Rh in Fm-3m, cubic, in uniaxial strain normal to (111), lateral lattice held
functional: PBEsol
true axial stress σ<sub>t</sub> under 1.2% tensile strain: 6.62 GPa
true axial stress σ<sub>t</sub> under 3% tensile strain: 15.2 GPa
true axial stress σ<sub>t</sub> under 6% tensile strain: 26.5 GPa
true axial stress σ<sub>t</sub> under 9% tensile strain: 34.5 GPa

the gas-phase dissociation Ge(CH2tBu)Cl3 → GeCl3 + CH2tBu
functional: ωB97M-V//ωB97X-D3(BJ)
remark: not checked against measurements
bond cleavage energy at 0 K: 3.29 eV

the reaction CH3NCCH2* + O* → CH3NCCH* + OH* on Ru(10-11)
functional: rev-vdW-DF2
remark: not checked against measurements
reaction energy with each species adsorbed separately: 0.30 eV

rutile TiO<sub>2</sub> codoped with 1 Pb_Ti and 2 Ta_Ti per 8 f.u., lowest arrangement found, stress-free, space group Cm, the ideal rutile cell's axes a ≤ b
functional: PBEsol
remark: not checked against measurements; the cell is polar, so this may be a frozen ferroelectric's response; undoped rutile TiO2 comes out much too soft; includes local shifts around the defects
ionic polarisation (point-charge model, formal valences): 18.8 μC/cm2

the reaction CoO(Cp)* → CoO* + (Cp)* on Co(0001)
functional: optB88-vdW//rev-vdW-DF2
remark: this method puts whole depositions too far uphill
reaction energy with each species adsorbed separately: 0.52 eV

gaseous Si(OMe)3(OiPr), name: isopropoxytrimethoxysilane
functional: ωB97M-V//ωB97X-D3(BJ)
remark: not checked against measurements
IP_vert: 10.19 eV
IP_ad: 9.30 eV

antipolar o-HfO<sub>2</sub> (Pbca) with 6.25% of cation sites occupied by Lu and 6.25% by Ta, stress-free, one quasi-random Hf28Lu2Ta2O64 cell
functional: r2SCAN+rVV10
effective coordination of O atoms: 3.4
mean interatomic distance from O to its bonded neighbors: 2.129 Å

SiH<sub>2</sub>Cl<sub>2</sub>* on Cu(111)
functional: RPBE//rev-vdW-DF2
remark: the same calculation in rev-vdW-DF2 missed its lab check
ΔE<sub>ads</sub> (negative for stable adsorption): 0.46 eV
reaction energy to form it from the gases HCl, SiH<sub>4</sub> and H<sub>2</sub>: -0.97 eV

clean cubic TaN(100) in a distorted geometry, surface Ta atom (bonded to 5 N, and to C of the adsorbate; 0.7 Å below the adsorbate-free surface's top heavy atom) beside reacted SiMe3(NHSiMe3) (split into C3H10NSi (on Ta) and C3H9Si (on Ta)), coverage 0.65 per nm²
functional: PBEsol ΔSCF on r2SCAN+rVV10 geometries
remark: its lab check passed, but had no case like this; the thin slab distorts; the surface is metastable, as it has a lower form; the slab is probably too thin, so it may be 0.4 eV off; its calibration, in a metal, may not carry over; other products may be lower
Ta 4f7/2 core-electron binding energy (CEBE) from E<sub>F</sub> on a scale anchored to one measured line: 23.77 eV

gaseous Rh(NO), name: nitrosylrhodium
functional: ωB97M-V//ωB97X-D3(BJ)
ΔE<sub>relax</sub> (cation, neutral geometry → cation geometry): -0.26 eV
energy change of the anion on relaxation from the neutral geometry: -0.08 eV

surface reaction *SiO → *O + *Si on the Mo(110) surface already carrying 10.7 oxygen atoms per nm², 1.12 nm² cell
functional: RPBE//rev-vdW-DF2
remark: the layer has a lower arrangement that the search missed; the saddle has no imaginary mode on a rigid slab; the layer rearranges into a higher form than its reference, and a lower one may exist; any barrier to entering the layer is left out
TS energy vs. gas-phase reactant: -1.15 eV

WOBr* on W(110)
functional: r2SCAN+rVV10//rev-vdW-DF2
remark: the same calculation in rev-vdW-DF2 missed its lab check
ΔE<sub>ads</sub> (negative for stable adsorption): -6.86 eV
energy of formation from W(s), HBr(g), H<sub>2</sub>O(g) and H<sub>2</sub>(g): -2.86 eV

TiC(100)-supported Ta_3 cluster (bare support), lowest form found, unreacted with the surface
functional: r2SCAN+rVV10
remark: this method missed its lab check; rests on an intact structure that is metastable against reacting with the surface
average adatom–adatom binding energy per atom of the cluster, isolated-adatom reference (positive = attractive): 0.65 eV
adatom detachment energy (one atom, final state an isolated adatom): 1.38 eV
ΔE per atom relative to bulk metal: 1.96 eV
energy released per atom on forming the adsorbed cluster from free gas-phase atoms (positive if exothermic): 6.35 eV

the gas-phase ion-pair formation e⁻ + HfBr(NMe2) → Hf(NMe2)⁺ + Br⁻ + e⁻
functional: r2SCAN-D4//ωB97X-D3(BJ)
remark: not checked against measurements; the spin-orbit correction may lower a closed shell slightly too much
0 K thermochemical threshold energy: 7.22 eV

4H-SiC in P6<sub>3</sub>mc, hexagonal, W incorporated on the Si sublattice, on the quasi-cubic site of Si, net spin 1 μB at charge +1 and 2 μB at charge 0
functional: r2SCAN
remark: this method missed its lab check
(+1/0) charge transition level above the VBM: 1.33 eV
(+1/0) charge transition level below the CBM: 1.27 eV
lab value: SiC (4H, P63mc): defect level below the conduction band 1.45 eV (for W, deep donor (+/0), approximate optical photoionization threshold, photo-induced absorption threshold)

Si-terminated TaSi<sub>2</sub>(10-12) slab with adsorbed cyclo[CH<sub>2</sub>CH<sub>2</sub>CH<sub>2</sub>CH<sub>2</sub>CH]
functional: r2SCAN+rVV10//rev-vdW-DF2
remark: the same calculation in rev-vdW-DF2 missed its lab check
energy of formation from CH<sub>4</sub>(g) and H<sub>2</sub>(g): 3.55 eV